First-principles data

formula, symmetry, system, method, mean distance from N to 3 W neighbours (for the defect's N) [Å]
2H-tungsten diselenide, P63/mmc, "point defect N_Se, C_3v-symmetric center with charge 0, 2H host at measured lattice parameters", GGA-PBEsol, 2.003